Simulation summary

Formula, Space group, Method, Result
KClF4, I4/mcm, r²SCAN+rVV10, net magnetic moment μ 0.00 μ_B/atom
CrTe5, "P2/m, monoclinic", r²SCAN+rVV10, E_exfol 22.8 meV/Å^2